Computed values

4H-SiC, Ni interstitial, 4H polytype, charge +1, spin 1/2, about Cs symmetry, nucleus: Si with 4 C at 1.85 to 2.00 Å and 1 Ni at 2.26 Å, 2.26 Å from the atom with the most spin
functional: hybrid DFT (HSE06)
local spin population from Voronoi analysis: 0.018 electrons
atomic p spin population ρp (PAW sphere): 0.015 electrons
integrated d spin density inside the atomic PAW sphere: 0.001 electrons

β-Si3N4 [P63/m], Mn on Si's site, charge -2, spin 5/2, about Cs symmetry, nucleus: Si with 4 N at 1.65 to 1.76 Å, 3.04 Å from the atom with the most spin, mean of 2 alike
functional: DD-PBE0 on HSE06 geometries
local spin population from Voronoi analysis: 0.014 electrons

monoclinic HfO2 [P21/c], W at the Hf position, charge 0, spin 1, about C1 symmetry, nucleus: Hf with 7 O at 2.04 to 2.25 Å, 3.4 Å from the atom with the most spin
functional: hybrid DFT (HSE06)
local spin population from Voronoi analysis: 0.003 electrons
integrated d spin density inside the atomic PAW sphere: 0.002 electrons

monoclinic InGaZnO4 [P2/m], Pt at the Ga position, Ga and Zn ordered in rows, charge +2, spin 1/2, about C1 symmetry, nucleus: Pt with 5 O at 1.85 to 2.03 Å, part of the defect and with the most spin
functional: hybrid DFT (HSE06)
local spin population from Voronoi analysis: 0.452 electrons
Ns↑ − Ns↓ in the atom's PAW sphere: -0.001 electrons
atomic p spin population ρp (PAW sphere): 0.009 electrons
integrated d spin density inside the atomic PAW sphere: 0.424 electrons

diamond cubic Si, pair made of the F interstitial and the O interstitial, charge 0, spin 1/2, about Cs symmetry, nucleus: Si with 3 Si at 2.31 to 2.33 Å and 1 F at 2.40 Å, with the most spin
functional: PBEsol on HSE06 geometries
remark: this charge is never the stable one
local spin population from Voronoi analysis: 0.260 electrons

rutile SnO2, Ga at the Sn position, charge 0, spin 1/2, about C2v symmetry, nucleus: Sn with 6 O at 2.05 to 2.09 Å, 3.72 Å from the atom with the most spin, mean of 2 alike
functional: DD-PBE0 on HSE06 geometries
local spin population from Voronoi analysis: 0.000 electrons

alpha-quartz SiO2 [P3221], B on Si's site next to Ga on Si's site, charge -1, spin 1/2, about C1 symmetry, nucleus: Si with 4 O at 1.59 to 1.63 Å, 3.77 Å from the atom with the most spin
functional: hybrid DFT (HSE06)
local spin population from Voronoi analysis: 0.000 electrons

sinoite (Si2N2O), Fe at the Si position, charge 0, spin 2, about C1 symmetry, nucleus: Si with 1 O at 1.62 Å and 3 N at 1.72 to 1.73 Å, 3.14 Å from the atom with the most spin
functional: hybrid DFT (HSE06)
local spin population from Voronoi analysis: 0.010 electrons
Ns↑ − Ns↓ in the atom's PAW sphere: 0.002 electrons
atomic p spin population ρp (PAW sphere): 0.004 electrons
integrated d spin density inside the atomic PAW sphere: 0.004 electrons

w-AlN, pair made of O at the N position and a N-site vacancy, charge -1, spin 1/2, about Cs symmetry, nucleus: Al with 4 N at 1.86 to 1.90 Å, 5.2 Å from the atom with the most spin, mean of 2 alike
functional: hybrid DFT (HSE06)
local spin population from Voronoi analysis: 0.009 electrons
Ns↑ − Ns↓ in the atom's PAW sphere: 0.003 electrons
atomic p spin population ρp (PAW sphere): 0.003 electrons
integrated d spin density inside the atomic PAW sphere: 0.001 electrons

zinc-blende GaAs [F-43m], vacancy of As next to a vacancy of Ga, charge -1, spin 1/2, about Cs symmetry, nucleus: Ga with 4 As at 2.45 to 2.47 Å, 4.07 Å from the atom with the most spin
functional: r2SCAN on HSE06 geometries
remark: this charge is never the stable one
local spin population from Voronoi analysis: 0.021 electrons

3C-GaP, P-site vacancy, charge 0, spin 1/2, about Cs symmetry, nucleus: P with 4 Ga at 2.35 to 2.39 Å, 4.54 Å from the atom with the most spin, mean of 2 alike
functional: PBEsol on HSE06 geometries
remark: this charge is never the stable one
local spin population from Voronoi analysis: 0.025 electrons

baddeleyite (ZrO2), Si at the Zr position, charge +1, spin 1/2, about C1 symmetry, nucleus: Si with 4 O at 1.62 to 1.70 Å, part of the defect, 3.35 Å from the atom with the most spin
functional: r2SCAN on HSE06 geometries
local spin population from Voronoi analysis: -0.001 electrons

diamond (C), substitutional Cl, charge +1, spin 1, about C2v symmetry, nucleus: C with 4 C at 1.52 to 1.54 Å, 3.65 Å from the atom with the most spin, mean of 4 alike
functional: r2SCAN on HSE06 geometries
local spin population from Voronoi analysis: 0.013 electrons

monoclinic Ga2O3, Ni at the Ga position, charge -1, spin 1, on the Ga site with 6 O at a mean 2.00 Å, about Cs symmetry, nucleus: Ni with 6 O at 2.01 to 2.14 Å, part of the defect and with the most spin
functional: r2SCAN on HSE06 geometries
local spin population from Voronoi analysis: 1.688 electrons

HfSiO4 [I41/amd], N on O's site next to a vacancy of O, charge 0, spin 1/2, about Cs symmetry, nucleus: Hf with 7 O at 2.04 to 2.23 Å, 3.71 Å from the atom with the most spin
functional: hybrid DFT (HSE06)
remark: this charge is never the stable one
local spin population from Voronoi analysis: 0.113 electrons
Ns↑ − Ns↓ in the atom's PAW sphere: 0.001 electrons
atomic p spin population ρp (PAW sphere): 0.004 electrons
integrated d spin density inside the atomic PAW sphere: 0.040 electrons

zinc blende SiGe [F-43m], Si-site vacancy, an ordered alloy, charge -3, spin 1/2, about C2v symmetry, nucleus: Ge with 4 Si at 2.41 to 2.43 Å, 4.18 Å from the atom with the most spin, mean of 2 alike
functional: DD-PBE0 on HSE06 geometries
local spin population from Voronoi analysis: 0.028 electrons